formula & system & functional & remark & calculated mean position of the majority-spin Pb s level in the band gap with respect to the valence band top [eV] & calculated majority-spin Pb s gap-level bottom above the VBM [eV] & calculated upper band edge of the in-gap Pb s level (majority spin) above the VB edge [eV] & electron filling of the spin-majority Pb s-derived gap level [%] & fraction on the lead atom of the majority-spin Pb s level in the gap [%] \\
\hline
Pb-doped InP (F-43m, 6.25% of In sites substituted, 1.2×10²¹ cm⁻³) & neutral dopants in a periodic supercell, lattice constants fixed at the undoped r2SCAN+rVV10 values, without SOC & LAK on r2SCAN geometries & not checked against measurements; its carriers are neither clearly free nor bound & 1.13 & 0.91 & 1.20 & 100 & 28 \\
β-Ga2O3 (C2/m) with Pb on 1.67% of the Ga sites (6.3×10²⁰ cm⁻³) & periodic array of neutral dopants, site beside 6 O, at the undoped r2SCAN lattice, site symmetry m, no spin-orbit coupling & LAK on r2SCAN geometries & not checked against measurements; another form is close in energy, and other methods may prefer it & 2.16 & 2.06 & 2.18 & 100 & 38 \\
InGaZnO4 (R3m) with Pb on 25% of the In sites (3.1×10²¹ cm⁻³) & crystal with Ga and Zn in separate layers, periodic array of neutral dopants, at the undoped r2SCAN lattice, no spin-orbit coupling & TASK on r2SCAN geometries & not checked against measurements; its carriers are neither clearly free nor bound & 1.79 & 1.06 & 2.03 & 80 & 37 \\
R3m InGaZnO4 with 11.1% of the Ga atoms replaced by Pb (1.4×10²¹ cm⁻³) & periodically doped crystal, Ga and Zn segregated by layer, neutral dopants, cell held at the pristine r2SCAN size and shape, no spin-orbit interaction & LAK on r2SCAN geometries & not checked against measurements; its carriers are neither clearly free nor bound & 1.42 & 1.32 & 1.50 & 96 & 33 \\